{"compound": "Pd5Al3", "space_group": "Cmmm, #65", "method": "HSE06 hybrid DFT", "remark": "doubtful: it includes the strain energy of another functional's geometry", "formation energy per atom [eV per atom]": -1.0}
{"compound": "CuGaSeTe", "space_group": "R3m, #160", "method": "MN12-L", "DOS near EF (about ±0.2 eV) [states/eV per atom]": 0.262}
{"compound": "Ti2MoAl", "space_group": "P4/mmm, #123", "method": "DFT-LDA", "calculated energy gap [eV]": 0.0}
{"compound": "Ba2Pd2TeSeO12", "space_group": "C2, #5", "method": "HSE06 hybrid DFT", "average electron effective mass [m_e]": 1.56}
{"compound": "YPt3B2", "space_group": "P6/mmm", "method": "HSE12s", "volume per atom [Å³ per atom]": 14}
{"compound": "Tl6Fe2O5", "space_group": "Cm, #8", "system": "keeping the K6Fe2O5 lattice", "method": "HSE06 hybrid DFT", "calculated energy gap [eV]": 1.0}
{"compound": "Al2S3", "space_group": "I41md, #109", "method": "DFT (PBEsol)", "volume per atom [Å³ per atom]": 24}
{"compound": "Ca2Rh3Pt", "space_group": "R-3m", "method": "DFT (PBEsol)", "formation energy per atom [eV per atom]": -0.5}
{"compound": "ZrMo2SiC4", "space_group": "P3m1", "method": "PET-OMAD-S (machine-learned potential)", "remark": "without LO-TO splitting", "highest optical phonon frequency at Γ [1/cm]": 753}
{"compound": "Pb3Sb2O8", "space_group": "C2/m, #12", "method": "TM", "remark": "doubtful: it includes the strain energy of another functional's geometry", "formation energy per atom [eV per atom]": -1.3}
{"compound": "Ba2Pt2Pd2As3", "space_group": "I-4m2, #119", "method": "r2SCAN meta-GGA", "DOS near EF (about ±0.2 eV) [states/eV per atom]": 0.381, "Voigt–Reuss–Hill shear modulus [GPa]": 36.99, "Hill-averaged Young's modulus [GPa]": 98.19, "elastic constant C11 [GPa]": 136.9, "elastic constant C12 [GPa]": 69.70, "elastic constant C13 [GPa]": 70.70}
{"compound": "Pd2MnGa", "space_group": "Fm-3m, #225", "system": "at p = 5 GPa", "method": "DFT (PBEsol)", "magnetic moment [μ_B/atom]": 1.0}